A C–C defect pair (CN–CN) in c-BN (charge +1, spin 1/2, about C2v symmetry, nucleus: B with 2 N at 1.51 Å and 2 C at 1.59 Å, 1.59 Å from the atom with the most spin) was studied in DD-PBE0 on HSE06 geometries, where its isotropic ¹¹B hyperfine coupling constant equals -7.33 MHz, its b(¹¹B) (A∥ = a + 2b) equals -1.94 MHz, its ¹¹B quadrupolar coupling constant C_Q equals 0.87 MHz and its spin-up minus spin-down electron count in the atom's Voronoi cell equals -0.015 electrons.
B on Si's site next to Ge on Si's site in beta-Si3N4 [P63/m] (charge 0, spin 1/2, about Cs symmetry, nucleus: B with 4 N at 1.58 to 1.69 Å, part of the defect, 1.69 Å from the atom with the most spin) was studied in PBEsol on HSE06 geometries, where its isotropic ¹¹B hyperfine coupling constant equals -10.0 MHz, its b(¹¹B) (A∥ = a + 2b) equals 1.20 MHz, its ¹¹B quadrupolar coupling constant C_Q equals 0.75 MHz and its spin-up minus spin-down electron count in the atom's Voronoi cell equals -0.007 electrons.
B on Si's site next to interstitial H in HfSiO4 [I41/amd] (charge -1, spin 1/2, about C1 symmetry, nucleus: B with 3 O at 1.44 to 1.48 Å, part of the defect and with the most spin) was studied in HSE (remark: this charge is never the stable one; in a test radical the isotropic part was over 25% off the all-electron value), where its isotropic ¹¹B hyperfine coupling constant equals 222 MHz and its b(¹¹B) (A∥ = a + 2b) equals 29.2 MHz.